BaPdGe₂ in R3̄m, (112̄0) face, t_film = 6.4 Å / r²SCAN+SOC / WF: 3.25 eV
Mg3Ir2PtIn3 in P-62m, (10-10) surface, 19.7 Å film / TM / WF: 4.12 eV
Ti₅IrGa₂ in I4/mmm, (100) face, t_film = 4.5 Å / GGA-PBEsol / WF: 4.64 eV
Pd₅Ag₄ in I4/mmm, (100) face, t_film = 4.2 Å / r²SCAN / WF: 4.43 eV